DFT results

Compound; Symmetry; Functional; Bandgap pressure coefficient αP [meV/GPa]; Theoretical slope of Eg versus the natural logarithm of volume [eV]; Theoretical derivative of the smallest direct gap with respect to ln V [eV]; Bulk modulus [GPa]
NbAu3Se4; P-43m; r²SCAN+rVV10; 61.4; -2.21; 1.31; 35.9